We ran HSE06@PBE on pyrite-type CdSe$_2$ and found that its calculated largest E$_g$ near the Fermi energy is 1.370 eV and its calculated HOMO-LUMO energy gap ΔE$_{HL}$ is 1.370 eV. We ran HSE06@PBE on trigonal GaAlN$_2$ in P3m1 and found that its calculated largest E$_g$ near the Fermi energy is 3.860 eV and its calculated HOMO-LUMO energy gap ΔE$_{HL}$ is 3.860 eV.